Calculations on cubic Y₃Al₅S₁₂ in No. 230 with r²SCAN yield an Y root mean square displacement (1D RMSD) at 0 K of 0.041 angstrom, an Al root mean square displacement (1D RMSD) at 0 K of 0.051 angstrom and a S root mean square displacement (1D RMSD) at 0 K of 0.050 angstrom.
With r²SCAN, we obtain for monoclinic CuInSeS in No. 9 a Cu root mean square displacement (1D RMSD) at 0 K of 0.055 angstrom, an In root mean square displacement (1D RMSD) at 0 K of 0.041 angstrom, a Se root mean square displacement (1D RMSD) at 0 K of 0.043 angstrom and a S root mean square displacement (1D RMSD) at 0 K of 0.051 angstrom.
Calculations on monoclinic Cr₂O(PO₄) in No. 15 with r²SCAN+U yield a Cr root mean square displacement (1D RMSD) at 0 K of 0.040 angstrom, a P root mean square displacement (1D RMSD) at 0 K of 0.037 angstrom and an O root mean square displacement (1D RMSD) at 0 K of 0.057 angstrom.
Calculations on tetragonal ScZr₃Sb₂ in No. 107 with r²SCAN yield a Sc root mean square displacement (1D RMSD) at 0 K of 0.047 angstrom, a Zr root mean square displacement (1D RMSD) at 0 K of 0.039 angstrom and a Sb root mean square displacement (1D RMSD) at 0 K of 0.035 angstrom.
Calculations on cubic BiRhSe in No. 198 with r²SCAN yield a Bi root mean square displacement (1D RMSD) at 0 K of 0.029 angstrom, a Rh root mean square displacement (1D RMSD) at 0 K of 0.033 angstrom and a Se root mean square displacement (1D RMSD) at 0 K of 0.037 angstrom.
Calculations on LaRu2As2 in I4/mmm with r²SCAN yield a La root mean square displacement (1D RMSD) at 0 K of 0.038 angstrom, a Ru root mean square displacement (1D RMSD) at 0 K of 0.039 angstrom and an As root mean square displacement (1D RMSD) at 0 K of 0.041 angstrom.
Calculations on AlZr3N2 in P63/mmc with r²SCAN yield an Al root mean square displacement (1D RMSD) at 0 K of 0.057 angstrom, a Zr root mean square displacement (1D RMSD) at 0 K of 0.032 angstrom and a N root mean square displacement (1D RMSD) at 0 K of 0.052 angstrom.
With r²SCAN+rVV10, we obtain for Mg2TeS in I-42d a Mg root mean square displacement (1D RMSD) at 0 K of 0.062 angstrom, a Te root mean square displacement (1D RMSD) at 0 K of 0.043 angstrom and a S root mean square displacement (1D RMSD) at 0 K of 0.055 angstrom.
Calculations on tetragonal Cs₂Sr₂BiSb in No. 99 with r²SCAN+rVV10 yield a Cs root mean square displacement (1D RMSD) at 0 K of 0.058 angstrom, a Sr root mean square displacement (1D RMSD) at 0 K of 0.048 angstrom, a Bi root mean square displacement (1D RMSD) at 0 K of 0.041 angstrom and a Sb root mean square displacement (1D RMSD) at 0 K of 0.045 angstrom.
With r²SCAN, we obtain for Gd6IrO12 in R-3 a Gd root mean square displacement (1D RMSD) at 0 K of 0.031 angstrom, an Ir root mean square displacement (1D RMSD) at 0 K of 0.026 angstrom and an O root mean square displacement (1D RMSD) at 0 K of 0.056 angstrom.
Calculations on rhombohedral Na₄CdP₂ in No. 166 with r²SCAN+rVV10 yield a Na root mean square displacement (1D RMSD) at 0 K of 0.076 angstrom, a Cd root mean square displacement (1D RMSD) at 0 K of 0.049 angstrom and a P root mean square displacement (1D RMSD) at 0 K of 0.058 angstrom.
Calculations on rhombohedral Bi₃InSe₆ in No. 160 with r²SCAN+rVV10 yield a Bi root mean square displacement (1D RMSD) at 0 K of 0.037 angstrom, an In root mean square displacement (1D RMSD) at 0 K of 0.045 angstrom and a Se root mean square displacement (1D RMSD) at 0 K of 0.045 angstrom.
Calculations on tetragonal HfCuGe in No. 139 with r²SCAN yield a Hf root mean square displacement (1D RMSD) at 0 K of 0.029 angstrom, a Cu root mean square displacement (1D RMSD) at 0 K of 0.044 angstrom and a Ge root mean square displacement (1D RMSD) at 0 K of 0.036 angstrom.
With r²SCAN+rVV10, we obtain for trigonal AlGeTe₃ in No. 162 an Al root mean square displacement (1D RMSD) at 0 K of 0.059 angstrom, a Ge root mean square displacement (1D RMSD) at 0 K of 0.043 angstrom and a Te root mean square displacement (1D RMSD) at 0 K of 0.041 angstrom.
With r²SCAN+rVV10, we obtain for tetragonal ZnGaAlTe₄ in No. 82 a Zn root mean square displacement (1D RMSD) at 0 K of 0.050 angstrom, a Ga root mean square displacement (1D RMSD) at 0 K of 0.045 angstrom, an Al root mean square displacement (1D RMSD) at 0 K of 0.054 angstrom and a Te root mean square displacement (1D RMSD) at 0 K of 0.041 angstrom.
With r²SCAN, we obtain for monoclinic Na₂S₂O₃ (anhydrous sodium thiosulfate) in No. 14 a Na root mean square displacement (1D RMSD) at 0 K of 0.072 angstrom, a S root mean square displacement (1D RMSD) at 0 K of 0.055 angstrom and an O root mean square displacement (1D RMSD) at 0 K of 0.069 angstrom.